crystal, symmetry, case, method, remark, surface formation energy [J/m^2]
MgGeP2, P-4m2, (101) surface, r2SCAN, may be polar, 0.7
TaBeB(11-21) slab, P-6m2, -, r2SCAN, -, 3.9
ordered In0.875Al0.125Sb(311) slab, F-43m, -, r2SCAN+rVV10, -, 0.7
LiPd2Be15(20-21) slab, P-6m2, -, r2SCAN, -, 2.2
LaAcO2Te, Cmcm, (131) surface, r2SCAN+rVV10, -, 0.8
Nd5Bi3(0001) slab, P6_3/mcm, -, r2SCAN+rVV10, -, 1.0
Cs7Ag4(0001) slab, P-3m1, -, r2SCAN, -, 0.1
Al6TeO12(101) slab, P-1, -, r2SCAN, -, 0.9
Cs16NaLi7Ta8O32, P1, (012) surface, r2SCAN, perhaps lowered by a distortion, 0.2
pyrochlore Bi2Ir2O7(110) slab, -, -, r2SCAN, -, 1.3
Cd2B9N9(001) slab, P2/m, -, r2SCAN, -, 0.1
Ti2Nb3Al, P-3m1, (01-12) surface, r2SCAN, -, 2.1
LiLuMo2O8, I-4, (100) surface, r2SCAN, -, 0.8
Al7O3N5(01-12) slab, R3m, -, r2SCAN, may be polar, 2.4
MoOs4B5(10-10) slab, P-6m2, -, r2SCAN, -, 3.0
BaPb3O(001) slab, P4/nmm, -, r2SCAN, -, 0.2
GaAlTiO5(304) slab, Amm2, -, r2SCAN, -, 1.2
Y3Se4(201) slab, Cmmm, -, r2SCAN, -, 0.5
SnGe2O6(110) slab, P4_2/mnm, -, r2SCAN, -, 1.1
TiAuIn, F-43m, (100) surface, r2SCAN, -, 1.7
MgSiN2(100) slab, P4_12_12, -, r2SCAN+rVV10, -, 1.9
Ba2Pb(001) slab, C2/m, -, r2SCAN, -, 0.5
Cu5Al9TiS20, R-3m, (01-12) surface, r2SCAN, -, 0.7
Pt3O4(320) slab, Pm-3n, -, r2SCAN, -, 1.6